Simulation summary

When a Zn atom (bonded to 4 O; 3.83 Å from the defect) at an O vacancy holding one H (charge +1; as H on metal; the missing O was bonded to 2 In and 1 Ga; nearest metals Ga at 1.7 Å, In at 2.0 Å, In at 2.4 Å, Ga at 3.3 Å and Zn at 3.8 Å) in amorphous InGaZnO4 with a low mass density of 4.75 g cm⁻³ is calculated with LAK on r²SCAN geometries (remark: such values missed their lab check; a learned potential made the glass), the C_Q (e²qQ/h) of ⁶⁷Zn is -27.6 MHz.